orthorhombic TiSc (Pmma, #51) | r²SCAN-L (remark: doubtful: it includes the strain energy of another functional's geometry) | enthalpy of mixing ΔH_mix with respect to pure P63/mmc titanium and P63/mmc scandium 79.14 meV atom⁻¹
hexagonal TiSc7 (P-6m2, #187) | r²SCAN-L (remark: doubtful: it includes the strain energy of another functional's geometry) | enthalpy of mixing ΔH_mix with respect to pure P63/mmc titanium and P63/mmc scandium 42.20 meV atom⁻¹